Simulation summary

## β-Si3N4(0001) with 6.0 × 10^14 cm⁻² NH2 and 6.0 × 10^14 cm⁻² NH, etch step (*N)2Si(OH)2 + H3PO4(g) → (*N)Si(OH)2(OPO(OH)2)···*NH (H3PO4 adding across the Si-N back bond; once the site has reacted with 1 H2O; the site also has a dative bond to *NH2), 1.50 nm² cell
r²SCAN+rVV10 results
remark: not checked against measurements; a proton is already shared or passed in the adsorbed state
ΔE_ads before reaction (negative if bound): -1.55 eV

## clean (11-20) surface of 4H-SiC, etch step Br2(g) → Br (on 1 C and 1 Si) + Br (on 1 Si) (Br2 breaking its Br-Br bond), 1.07 nm² cell
RPBE//r²SCAN+rVV10 results
remark: not checked against measurements
ΔE_ads before reaction (negative if bound): -0.70 eV
energy of reaction, separated reactants to product: -1.17 eV
E_product − E_reactants for the same dissociation (reactants separated, product the lowest in energy found and possibly bonded otherwise than written): -2.16 eV

## Ge(001) surface with a 2×1 surface unit cell and H termination, reaction CH3(g) + H* → CH4(g) (abstraction by a radical) at a surface Ge atom, 2.56 nm² cell
HSE06-D3(BJ)//r²SCAN+rVV10 results
remark: not checked against measurements
adsorption energy of the reactant before it reacts (negative values mean binding): -0.18 eV
energy of the separated products relative to the separated reactants: -1.61 eV
ΔE_rxn from the separated reactants to the adsorbed products, prior to desorption: -1.78 eV
desorption energy of the volatile product: 0.17 eV

## clean monoclinic HfO2 (-111) surface, reaction H2O → OH* + H* (dissociative adsorption), 1.31 nm² cell
rev-vdW-DF2//r²SCAN+rVV10 results
remark: not checked against measurements
ΔE_ads of the pre-reaction complex (negative when bound): -1.31 eV
final-state energy referenced to the separated reactants: -1.24 eV
ΔE_rxn relative to the separated reactants, best site found: -1.50 eV

## hydroxylated α-Al2O3(0001), with 15.3 bridging OH per nm², reaction O-H* + BF3 → O-BF2* + HF (first ligand exchange), 1.37 nm² cell
RPBE//r²SCAN+rVV10 results
remark: not checked against measurements
ΔE_ads of the pre-reaction complex (negative when bound): -0.58 eV
reaction energy with reactants and products at infinite separation: 0.22 eV
energy of the adsorbed products relative to the separated reactants, prior to desorption: -0.05 eV
energy of desorption of the volatile reaction product: 0.27 eV

## OH/H-terminated AlN(10-10) (one OH per surface Al, one H per surface N), reaction O-H* + AlMe3 → O-AlMe2* + CH4 (first ligand exchange), 0.93 nm² cell
rev-vdW-DF2//r²SCAN+rVV10 results
remark: not checked against measurements
ΔE_ads of the pre-reaction complex (negative when bound): -1.27 eV
reaction energy with reactants and products at infinite separation: -2.72 eV
energy of the adsorbed products relative to the separated reactants, prior to desorption: -2.84 eV
energy of desorption of the volatile reaction product: 0.12 eV

## H-terminated Si(111), reaction GeH3SiH3(g) + H* → GeH3* + SiH4(g) (exchange with a surface group; the molecule's Ge atom gives one of its own H atoms to the leaving group, and takes the surface's) at a surface Si atom, 1.15 nm² cell
r²SCAN+rVV10 results
remark: not checked against measurements
ΔE_ads of the pre-reaction complex (negative when bound): -0.21 eV
reaction energy with reactants and products at infinite separation: -0.30 eV
energy of the adsorbed products relative to the separated reactants, prior to desorption: -0.46 eV
energy of desorption of the volatile reaction product: 0.15 eV

## clean (110) surface of InP, reaction PH2C(CH3)3(g) → PHC(CH3)3* + H* (dissociative adsorption; PHC(CH3)3 goes to the In atom and H to the P atom) at two top atoms that face each other across a trough (bare In and bare P), 1.47 nm² cell
rev-vdW-DF2//r²SCAN+rVV10 results
remark: not checked against measurements
ΔE_ads of the pre-reaction complex (negative when bound): -1.04 eV
final-state energy referenced to the separated reactants: -0.55 eV